DFT results

germanium monoselenide, nanosheet
functional: PBEsol+SOC
valence band maximum below the vacuum level: 4.3 eV

MoSeTe, nanosheet, uniaxial ΔL/L$_0$ = -0.75% along the in-plane direction orthogonal to a shortest lattice vector
functional: HSE06@PBE
remark: doubtful
valence band maximum below the vacuum level: 5.6 eV

BiSbSeTe$_2$, nanosheet
functional: r2SCAN+D3(BJ)
remark: doubtful
valence band maximum below the vacuum level: 5.2 eV

ZrS2, sheet, +4% uniaxial strain along a shortest lattice vector
functional: r2SCAN
valence band maximum below the vacuum level: 6.8 eV

SnGeSSe, nanosheet
functional: PW91
valence band maximum below the vacuum level: 4.6 eV

WSe2, sheet, +1% biaxial strain in its plane
functional: r2SCAN
valence band maximum below the vacuum level: 5.4 eV

Mo$_3$S$_4$Te$_2$, nanosheet, uniaxial Δa/a$_0$ = +1.6% at fixed transverse dimensions, with a the shortest lattice vector
functional: PBEsol
remark: doubtful
valence band maximum below the vacuum level: 4.9 eV

Sn$_2$S$_3$Se, nanosheet, uniaxial strain ε$_{xx}$ = +3%, x ∥ shortest lattice vector
functional: PBEsol
valence band maximum below the vacuum level: 6.4 eV

AlBP2, sheet
functional: PBEsol
valence band maximum below the vacuum level: 5.3 eV

WPCl, nanosheet, +2% equibiaxial in-plane strain
functional: PBE
remark: doubtful
valence band maximum below the vacuum level: 6.2 eV

GST-124, nanosheet, +1% equibiaxial in-plane strain
functional: WC
remark: doubtful
valence band maximum below the vacuum level: 4.7 eV

WTe2, sheet, +3% uniaxial strain along a shortest lattice vector
functional: PBE
valence band maximum below the vacuum level: 4.7 eV

Mg$_2$Cd$_2$I$_5$Cl$_3$, nanosheet
functional: LAK
valence band maximum below the vacuum level: 6.3 eV

Ge$_2$Bi$_3$SbTe$_8$, nanosheet, -3% equibiaxial in-plane strain
functional: r2SCAN
valence band maximum below the vacuum level: 4.8 eV

PtO2, sheet
functional: rSCAN
valence band maximum below the vacuum level: 7.4 eV

In$_3$GaSe$_3$S, nanosheet
functional: r2SCAN
remark: doubtful
valence band maximum below the vacuum level: 6.2 eV